With TASK, we obtain for an oxygen vacancy with H added, close to the interface between Al$_2$O$_3$ and In-terminated InAs(001) (0.4 Å into the amorphous Al2O3 from interface 1, the upper cation-terminated (001) face of InAs against Al2O3) (remark: one site in one model; one charge is only metastable; the passivant doesn't stay bonded at the defect; includes a wider rearrangement of the stack; its depth differs with its charge; the same calculation in HSE06 missed its lab check) a (+3/+1) charge transition level above the VBM of InAs of -0.47 eV.